Computed values

[r2SCAN+rVV10] C11H8Cl2N2O2 in P-1: mean Bader charge (C) = 0.33 e, mean Bader charge (H) = 0.11 e, mean Bader charge (O) = -1.19 e, mean Bader charge (N) = -0.84 e, mean Bader charge (Cl) = -0.25 e
[r2SCAN] Li8HgGa2 in R-3m: mean Bader charge (Li) = 0.84 e, mean Bader charge (Hg) = -2.42 e, mean Bader charge (Ga) = -2.16 e